Crystal & System & Theory & Remark & Result \\
\hline
surface reaction Al(CH3CH(CH2)CH3)3Cl(ads) → Al(CH3CH(CH2)CH3)2Cl(ads) + CH3CH(CH2)CH3(ads) on aluminum-terminated RuAl(100) & - & harmonic transition-state theory on optB88-vdW//rev-vdW-DF2 & the same calculation in rev-vdW-DF2 missed its lab check on barriers; only an estimate, as no saddle converged & log10 of the forward rate constant in s⁻¹ (200 °C) 5.0; log10 of the forward rate constant in s⁻¹ (300 °C) 6.5; log10 of the forward rate constant in s⁻¹ (400 °C) 7.6; log10 of the backward rate constant in s⁻¹ (300 °C, per site at unit coverages) 2.7 \\
the reaction AlH2F* → AlHF* + H* on Al-terminated Al3Ti(110) & - & harmonic transition-state theory on r2SCAN+rVV10//rev-vdW-DF2 & the same calculation in rev-vdW-DF2 missed its lab check on barriers & log10 of the forward rate constant in s⁻¹ (200 °C) 9.4; log10 of the forward rate constant in s⁻¹ (300 °C) 10.1; log10 of the forward rate constant in s⁻¹ (400 °C) 10.6; log10 of the backward rate constant in s⁻¹ (300 °C, per site at unit coverages) 10.2; log10 of the reaction probability per collision from the gas (300 °C) 0.0 \\
the reaction MoO2Cl* → MoOCl* + O* on Si-terminated Mo5Si3(110) & - & harmonic transition-state theory on r2SCAN+rVV10//rev-vdW-DF2 & the same calculation in rev-vdW-DF2 missed its lab check on barriers; the saddle has no imaginary mode on a rigid slab & log10 of the forward rate constant in s⁻¹ (200 °C) 8.9; log10 of the forward rate constant in s⁻¹ (300 °C) 9.8; log10 of the forward rate constant in s⁻¹ (400 °C) 10.4; log10 of the backward rate constant in s⁻¹ (300 °C, per site at unit coverages) 6.2 \\
the reaction SiH2CH3* → CH3* + SiH2* on Si-terminated tetragonal WSi2(112) & - & harmonic transition-state theory on optB88-vdW//rev-vdW-DF2 & the same calculation in rev-vdW-DF2 missed its lab check on barriers & log10 of the forward rate constant in s⁻¹ (200 °C) 1.4; log10 of the forward rate constant in s⁻¹ (300 °C) 3.2; log10 of the forward rate constant in s⁻¹ (400 °C) 4.4; log10 of the backward rate constant in s⁻¹ (300 °C, per site at unit coverages) 0.5 \\
the reaction cyclo[C(O)CH2CHCHCHCHCH2CH]* + O* → cyclo[C(O)CH2CHCHCHCHCHCH]* + OH* on Cu(111) & - & harmonic transition-state theory on rev-vdW-DF2 & this method missed its lab check on barriers & log10 of the forward rate constant in s⁻¹ (200 °C, per site at unit coverages) 9.7; log10 of the forward rate constant in s⁻¹ (300 °C, per site at unit coverages) 10.3; log10 of the forward rate constant in s⁻¹ (400 °C, per site at unit coverages) 10.7; log10 of the backward rate constant in s⁻¹ (300 °C, per site at unit coverages) 5.1 \\
reaction Mo(CH2CHCHCH2)2* + O* → Mo(CH2CHCHCH2)* + CH2CHCH(CH2)O* on the Mo(110) surface & - & harmonic transition-state theory on r2SCAN+rVV10//rev-vdW-DF2 & the same calculation in rev-vdW-DF2 missed its lab check on barriers; a lower path, on which other bonds change too, may exist; the barrier may be too low, as DFT didn't follow the whole path; the barrier may be far too high, as the path may not begin at the reactant's lowest pose & log10 of the forward rate constant in s⁻¹ (200 °C, per site at unit coverages) -20.2; log10 of the forward rate constant in s⁻¹ (300 °C, per site at unit coverages) -14.3; log10 of the forward rate constant in s⁻¹ (400 °C, per site at unit coverages) -10.1; log10 of the backward rate constant in s⁻¹ (300 °C, per site at unit coverages) 2.6 \\
Langmuir–Hinshelwood reaction between MoOCl4* and H* giving MoOCl3* and HCl* on Mo/N-terminated beta-Mo2N(001) & - & harmonic transition-state theory on rev-vdW-DF2 & this method missed its lab check on barriers; probably too high; only an estimate, as no saddle converged & log10 of the forward rate constant in s⁻¹ (200 °C, per site at unit coverages) 1.1; log10 of the forward rate constant in s⁻¹ (300 °C, per site at unit coverages) 3.5; log10 of the forward rate constant in s⁻¹ (400 °C, per site at unit coverages) 5.2; log10 of the backward rate constant in s⁻¹ (300 °C, per site at unit coverages) 11.6 \\
reaction CH3C(CH2)O* + O* → CH2C(CH2)O* + OH* on the Ru(10-15) surface & - & harmonic transition-state theory on optB88-vdW//rev-vdW-DF2 & the same calculation in rev-vdW-DF2 missed its lab check on barriers; the barrier may be too low, as DFT didn't follow the whole path & log10 of the forward rate constant in s⁻¹ (200 °C, per site at unit coverages) -1.3; log10 of the forward rate constant in s⁻¹ (300 °C, per site at unit coverages) 1.1; log10 of the forward rate constant in s⁻¹ (400 °C, per site at unit coverages) 2.8; log10 of the backward rate constant in s⁻¹ (300 °C, per site at unit coverages) 2.8 \\
the reaction CHNH2* → CHNH* + H* on Ni/Si-terminated NiSi(111) & - & harmonic transition-state theory on r2SCAN+rVV10//rev-vdW-DF2 & the same calculation in rev-vdW-DF2 missed its lab check on barriers & log10 of the forward rate constant in s⁻¹ (200 °C) 3.9; log10 of the forward rate constant in s⁻¹ (300 °C) 5.5; log10 of the forward rate constant in s⁻¹ (400 °C) 6.7; log10 of the backward rate constant in s⁻¹ (300 °C, per site at unit coverages) 1.2 \\
Ti(NH2)* → Ti* + NH2* on the N/Ti-terminated (100) surface of TiN & - & harmonic transition-state theory on RPBE//rev-vdW-DF2 & - & log10 of the forward rate constant in s⁻¹ (200 °C) -4.9; log10 of the forward rate constant in s⁻¹ (300 °C) -1.8; log10 of the forward rate constant in s⁻¹ (400 °C) 0.3; log10 of the backward rate constant in s⁻¹ (300 °C, per site at unit coverages) 9.8 \\
the reaction CH3C(CH2)CH2* → tmm* + H* on Si-terminated tetragonal MoSi2(112) & tmm: trimethylenemethane & harmonic transition-state theory on RPBE//rev-vdW-DF2 & - & log10 of the forward rate constant in s⁻¹ (200 °C) 5.1; log10 of the forward rate constant in s⁻¹ (300 °C) 6.4; log10 of the forward rate constant in s⁻¹ (400 °C) 7.4; log10 of the backward rate constant in s⁻¹ (300 °C, per site at unit coverages) 3.0 \\
the reaction CoCl2* + SiCl3* → CoCl* + SiCl4* on Si-terminated CoSi2(111) & - & harmonic transition-state theory on rev-vdW-DF2 & this method missed its lab check on barriers; further bonds break past the saddle & log10 of the forward rate constant in s⁻¹ (200 °C, per site at unit coverages) 0.7; log10 of the forward rate constant in s⁻¹ (300 °C, per site at unit coverages) 2.8; log10 of the forward rate constant in s⁻¹ (400 °C, per site at unit coverages) 4.3; log10 of the backward rate constant in s⁻¹ (300 °C, per site at unit coverages) 9.7 \\
splitting of SiF(CH3)2* into co-products SiFCH3* and CH3* on the (111) face of iridium & - & harmonic transition-state theory on RPBE//rev-vdW-DF2 & - & log10 of the forward rate constant in s⁻¹ (200 °C) 7.2; log10 of the forward rate constant in s⁻¹ (300 °C) 8.1; log10 of the forward rate constant in s⁻¹ (400 °C) 8.6; log10 of the backward rate constant in s⁻¹ (300 °C, per site at unit coverages) 4.3 \\
the reaction Ta(CH3)(NH3)Cl2* → Ta(NH3)Cl2* + CH3* on N-terminated ε-TaN(10-11) & - & harmonic transition-state theory on RPBE//rev-vdW-DF2 & - & log10 of the forward rate constant in s⁻¹ (200 °C) 9.9; log10 of the forward rate constant in s⁻¹ (300 °C) 10.6; log10 of the forward rate constant in s⁻¹ (400 °C) 11.1; log10 of the backward rate constant in s⁻¹ (300 °C, per site at unit coverages) 2.8 \\
the reaction CH3N(CH)CH* → CH3NCH* + CH* on Ni(111) & - & harmonic transition-state theory on optB88-vdW//rev-vdW-DF2 & the same calculation in rev-vdW-DF2 missed its lab check on barriers & log10 of the forward rate constant in s⁻¹ (200 °C) 6.6; log10 of the forward rate constant in s⁻¹ (300 °C) 7.6; log10 of the forward rate constant in s⁻¹ (400 °C) 8.4; log10 of the backward rate constant in s⁻¹ (300 °C, per site at unit coverages) 2.8 \\
the reaction N(CH3)2* + HCOOH* → HN(CH3)2* + HCOO* on W(110) & - & harmonic transition-state theory on optB88-vdW//rev-vdW-DF2 & the same calculation in rev-vdW-DF2 missed its lab check on barriers & log10 of the forward rate constant in s⁻¹ (200 °C, per site at unit coverages) 8.0; log10 of the forward rate constant in s⁻¹ (300 °C, per site at unit coverages) 8.8; log10 of the forward rate constant in s⁻¹ (400 °C, per site at unit coverages) 9.4; log10 of the backward rate constant in s⁻¹ (300 °C, per site at unit coverages) 5.7 \\
surface reaction Al(C2H5)3Cl(ads) + CoCl(ads) → Al(C2H5)2Cl(ads) + Co(C2H5)Cl(ads) on Al/Co-terminated CoAl(110) & - & harmonic transition-state theory on RPBE//rev-vdW-DF2 & the program warned about an electronic state; the path may rise further; the barrier may be far too high, as the path may not begin at the reactant's lowest pose; only an estimate, as no saddle converged; further bonds break past the saddle & log10 of the forward rate constant in s⁻¹ (200 °C, per site at unit coverages) 8.1; log10 of the forward rate constant in s⁻¹ (300 °C, per site at unit coverages) 9.4; log10 of the forward rate constant in s⁻¹ (400 °C, per site at unit coverages) 10.2; log10 of the backward rate constant in s⁻¹ (300 °C, per site at unit coverages) 0.3 \\
CH3C(CH2)NCHC(a) → CH2C(CH2)NCHC(a) + H(a) on the Si-terminated (111) face of NiSi2 & - & harmonic transition-state theory on r2SCAN+rVV10//rev-vdW-DF2 & the same calculation in rev-vdW-DF2 missed its lab check on barriers & log10 of the forward rate constant in s⁻¹ (200 °C) 6.7; log10 of the forward rate constant in s⁻¹ (300 °C) 7.6; log10 of the forward rate constant in s⁻¹ (400 °C) 8.3; log10 of the backward rate constant in s⁻¹ (300 °C, per site at unit coverages) 3.9 \\
dissociation step *Rh(C2H4)(PF3)2 → *Rh(PF3)2 + *C2H4 on the (110) facet of RhAl terminated by both Al and Rh & - & harmonic transition-state theory on rev-vdW-DF2 & this method missed its lab check on barriers; no saddle was found on the path & log10 of the forward rate constant in s⁻¹ (200 °C) 12.7; log10 of the forward rate constant in s⁻¹ (300 °C) 13.1; log10 of the forward rate constant in s⁻¹ (400 °C) 13.1; log10 of the backward rate constant in s⁻¹ (300 °C, per site at unit coverages) 7.7 \\
reaction Rh(acac)(cod)* → Rh(cyclo[CH2CH2CHCHCH2CHCHCH])(acac)* + H* on Rh(111) precovered with 10.2 H per nm² & 1.57 nm² cell, acac: acetylacetonate, cod: 1,5-cyclooctadiene & harmonic transition-state theory on rev-vdW-DF2 & this method missed its lab check on clean surfaces' barriers; may be too fast, as any rise to the separated fragments isn't counted & log10 of the forward rate constant in s⁻¹ (200 °C) 4.6; log10 of the forward rate constant in s⁻¹ (300 °C) 6.0; log10 of the forward rate constant in s⁻¹ (400 °C) 7.0 \\
the reaction AlI3* + CuCl* → AlClI3* + Cu* on Al-terminated θ-CuAl2(001) & - & harmonic transition-state theory on optB88-vdW//rev-vdW-DF2 & the same calculation in rev-vdW-DF2 missed its lab check on barriers; further bonds break past the saddle & log10 of the forward rate constant in s⁻¹ (200 °C, per site at unit coverages) 10.6; log10 of the forward rate constant in s⁻¹ (300 °C, per site at unit coverages) 11.0; log10 of the forward rate constant in s⁻¹ (400 °C, per site at unit coverages) 11.3 \\
reaction Ti(CH3NCH2)(N(CH3)2)3* → Ti(N(CH3)2)3* + CH3NCH2* on Si-terminated C49-TiSi2(021) (axes a < c < b) & - & harmonic transition-state theory on RPBE//rev-vdW-DF2 & the saddle has no imaginary mode on a rigid slab; the barrier may be too low, as DFT didn't follow the whole path & log10 of the forward rate constant in s⁻¹ (200 °C) -1.9; log10 of the forward rate constant in s⁻¹ (300 °C) 0.6; log10 of the forward rate constant in s⁻¹ (400 °C) 2.4; log10 of the backward rate constant in s⁻¹ (300 °C, per site at unit coverages) -2.1 \\
reaction chd* → cyclo[CH2CHCHCHCHCH]* + H* on Si-terminated TiSi(210) (axes b < c < a) & chd: 1,3-cyclohexadiene & harmonic transition-state theory on r2SCAN+rVV10//rev-vdW-DF2 & the same calculation in rev-vdW-DF2 missed its lab check on barriers & log10 of the forward rate constant in s⁻¹ (200 °C) 7.2; log10 of the forward rate constant in s⁻¹ (300 °C) 8.1; log10 of the forward rate constant in s⁻¹ (400 °C) 8.8; log10 of the backward rate constant in s⁻¹ (300 °C, per site at unit coverages) 10.5; log10 of the reaction probability per collision from the gas (300 °C) -0.1 \\
reaction of adsorbed Al(CH3) with adsorbed H to form adsorbed Al and adsorbed CH4 on Al-terminated Al3Ta(110) & - & harmonic transition-state theory on r2SCAN+rVV10//rev-vdW-DF2 & the same calculation in rev-vdW-DF2 missed its lab check on barriers; a lower minimum lies just before the saddle & log10 of the forward rate constant in s⁻¹ (200 °C, per site at unit coverages) -3.3; log10 of the forward rate constant in s⁻¹ (300 °C, per site at unit coverages) -0.5; log10 of the forward rate constant in s⁻¹ (400 °C, per site at unit coverages) 1.4 \\
decomposition SiI3CH2CHCH2* → SiI2CH2CHCH2* + I* over MnP-structured RhSi (011), Si termination, axes b < a < c & - & harmonic transition-state theory on r2SCAN+rVV10//rev-vdW-DF2 & the same calculation in rev-vdW-DF2 missed its lab check on barriers & log10 of the forward rate constant in s⁻¹ (200 °C) 2.8; log10 of the forward rate constant in s⁻¹ (300 °C) 4.5; log10 of the forward rate constant in s⁻¹ (400 °C) 5.8; log10 of the backward rate constant in s⁻¹ (300 °C, per site at unit coverages) -10.2; log10 of the reaction probability per collision from the gas (300 °C) -1.5 \\
the reaction SiCl2N(C(CH3)(NCH3))(CH3)* → SiClN(C(CH3)(NCH3))(CH3)* + Cl* on Ni-terminated δ-Ni2Si(100) (axes b < a < c) & - & harmonic transition-state theory on rev-vdW-DF2 & this method missed its lab check on barriers & log10 of the forward rate constant in s⁻¹ (200 °C) 9.3; log10 of the forward rate constant in s⁻¹ (300 °C) 9.8; log10 of the forward rate constant in s⁻¹ (400 °C) 10.1; log10 of the backward rate constant in s⁻¹ (300 °C, per site at unit coverages) 6.5 \\
dissociation step *SiF2CH3 → *CH3 + *SiF2 on the (100) facet of CoSi terminated by both Co and Si & - & harmonic transition-state theory on RPBE//rev-vdW-DF2 & - & log10 of the forward rate constant in s⁻¹ (200 °C) 3.3; log10 of the forward rate constant in s⁻¹ (300 °C) 4.9; log10 of the forward rate constant in s⁻¹ (400 °C) 6.0; log10 of the backward rate constant in s⁻¹ (300 °C, per site at unit coverages) 8.4 \\
the reaction Al(C2H5)3* + IrCl(CO)3* → Al(C2H5)3Cl* + Ir(CO)3* on Al/Ir-terminated IrAl(110) & - & harmonic transition-state theory on r2SCAN+rVV10//rev-vdW-DF2 & the same calculation in rev-vdW-DF2 missed its lab check on barriers; a bond is so stretched that an adsorbate may be little more than its pieces; the barrier may be far too high, as the path may not begin at the reactant's lowest pose; no saddle was found on the path & log10 of the forward rate constant in s⁻¹ (200 °C, per site at unit coverages) 8.5; log10 of the forward rate constant in s⁻¹ (300 °C, per site at unit coverages) 9.3; log10 of the forward rate constant in s⁻¹ (400 °C, per site at unit coverages) 9.9; log10 of the backward rate constant in s⁻¹ (300 °C, per site at unit coverages) 6.4 \\